First-principles data

When randomly placed Sn atoms on Mo sites in Mo [Im-3m] (12.0 per 100 lattice sites) is calculated with DFT (PBEsol), the minimum Sn–Sn nearest-neighbor distance is 2.83 Å, the shortest Sn–Mo distance is 2.68 Å and the minimum Mo–Mo nearest-neighbor distance is 2.54 Å.